First-principles data

crystal; system; theory; remark; result
bare (0001)-oriented ruthenium surface; Sn atom (bonded to 4 N, and to 2 Ru of the surface) of intact adsorbed Sn(NMe2)4, at a coverage of 0.99/nm²; r²SCAN ΔSCF on r²SCAN+rVV10 geometries; "its lab check passed, but had no case like this; partly dissociated, with a bond stretched by over 18%; its calibration, in a metal, may not carry over; at best metastable, as a reacted form is lower"; tin 3d5/2 electron binding energy below the Fermi level after calibration against a single experimental peak 485.17 eV
SnO₂(110) (rutile, clean surface); -; r²SCAN ΔSCF on r²SCAN+rVV10 geometries; "its lab check passed, but had no case like this; its calibration, in a metal, may not carry over"; Sn 3d5/2 binding energy (interior line, about 6 Å deep, referenced to the vacuum level, calibrated to one measured line) 492.99 eV
clean (110)-oriented RuAl surface; Sn atom (bonded to 3 Cl, and to Ru of the surface) of intact adsorbed SnCl4, at a coverage of 1.00/nm²; PBEsol ΔSCF on r²SCAN+rVV10 geometries; "its lab check passed, but had no case like this; partly dissociated, with a bond stretched by over 18%; its calibration, in a metal, may not carry over; at best metastable, as a reacted form is lower"; tin 3d5/2 electron binding energy below the Fermi level after calibration against a single experimental peak 485.71 eV
gaseous tin tetraiodide (SnI4); Sn atom (bonded to 4 I), isolated molecule; r²SCAN ΔSCF on r²SCAN+rVV10 geometries; its calibration, in a metal, may not carry over; Sn 3d5/2 core-electron binding energy (CEBE) relative to vacuum after calibration to a single measured line 493.88 eV
bare (111)-oriented iridium surface; "Sn atom (in C6H18N3Sn; bonded to 3 N, and to Ir of the surface) of reacted Sn(NMe2)4 (split into C6H18N3Sn (on Ir) and C2H6N (on Ir)), at a coverage of 0.98/nm²"; r²SCAN ΔSCF on r²SCAN+rVV10 geometries; "its lab check passed, but had no case like this; its calibration, in a metal, may not carry over; other products may be lower"; tin 3d5/2 electron binding energy below the Fermi level after calibration against a single experimental peak 485.76 eV
(111) face of TiN with a full O adlayer, one-third H-capped, occupying the positions of the missing next N layer; "Sn atom (in C6H20N3Sn, which has no bond to the surface; bonded to 3 N) of reacted Sn(NMe2)4 (split into C6H20N3Sn (with H2 from the slab, with no bond to the surface) and C2H7N (with H from the slab, with no bond to the surface)), at a coverage of 1.08/nm²"; r²SCAN ΔSCF on r²SCAN+rVV10 geometries; "its lab check passed, but had no case like this; an idealized termination; its calibration, in a metal, may not carry over; other products may be lower; the hole is probably overscreened in this small cell; a charge-transfer final state, so the main line may lie higher"; tin 3d5/2 electron binding energy below the Fermi level after calibration against a single experimental peak 486.60 eV
clean (110)-oriented NiAl surface; "Sn atom (in ClSn; bonded to Cl, and to Ni of the surface) of reacted SnCl4 (split into Cl3Sn (on Al and Ni) and Cl (on Al and Ni)), at a coverage of 1.08/nm²"; r²SCAN ΔSCF on r²SCAN+rVV10 geometries; "its lab check passed, but had no case like this; its calibration, in a metal, may not carry over; other products may be lower"; tin 3d5/2 electron binding energy below the Fermi level after calibration against a single experimental peak 485.68 eV
a-SiO₂/a-InGaZnO₄ stack; "added Sn atom (bonded to 4 O at 1.92 to 1.98 Å; 2.4 Å into the amorphous InGaZnO4 from the interface) at Sn on Ga's site with added H (charge +2; 3.1 Å into the amorphous InGaZnO4 from the interface) in a stack"; HSE06 ΔSCF; "atoms' shifts narrowly missed their lab check; one small model of the interface"; Sn 3d5/2 BE vs. amorphous InGaZnO₄ VBM (calibrated to one measured line) 485.17 eV
gaseous tin dichloride (SnCl2); Sn atom (bonded to 2 Cl), single molecule in vacuum; HSE06 ΔSCF on r²SCAN+rVV10 geometries; its calibration, in a metal, may not carry over; Sn 3d5/2 core-electron binding energy (CEBE) relative to vacuum after calibration to a single measured line 494.34 eV
hydroxylated α-cristobalite SiO₂(101) (single silanols, 4.9 OH/nm²); "Sn atom (in C4H12N2Sn; bonded to 2 N, and to O of the surface) of the adsorbed product of the step O-Sn(NMe2)3* + H → O-Sn(NMe2)2* + HNMe2 (earlier: Sn(NMe2)4 binds at O-H and loses NMe2 as HNMe2), at a coverage of 0.61/nm²"; HSE06 ΔSCF on r²SCAN+rVV10 geometries; "its lab check passed, but had no case like this; its calibration, in a metal, may not carry over; the product may have lower forms"; Sn 3d5/2 core-level binding energy (CLBE, from the surface's pre-adsorption vacuum level, aligned to one measured peak) 492.03 eV
bare (110)-oriented tungsten surface; "Sn atom (in C4H12N2Sn; bonded to 2 N, and to 4 W of the surface) of reacted Sn(NMe2)4 (split into C4H12N2Sn (on W) and 2 × C2H6N (on W)), at a coverage of 0.88/nm²"; r²SCAN ΔSCF on r²SCAN+rVV10 geometries; "its lab check passed, but had no case like this; its calibration, in a metal, may not carry over; other products may be lower"; tin 3d5/2 electron binding energy below the Fermi level after calibration against a single experimental peak 485.21 eV
OH/H-terminated Si(100)-(2×1) (one of each per dimer, all OH on the same side of the dimer row); "Sn atom (in C6H19N3Sn; bonded to 3 N, and to Si of the surface) of reacted Sn(NMe2)4 (split into C6H19N3Sn (with H from the slab, on Si) and C2H6N (on Si)), at a coverage of 0.85/nm²"; PBEsol ΔSCF on r²SCAN+rVV10 geometries; "its lab check passed, but had no case like this; its calibration, in a metal, may not carry over; other products may be lower"; Sn 3d5/2 core-level binding energy (CLBE, from the surface's pre-adsorption vacuum level, aligned to one measured peak) 490.85 eV